Computed values

Task: estimate the PBEsol result for Bi2Sb4O8Te (P-1).
Answer: conduction-band effective mass 0.61 m_0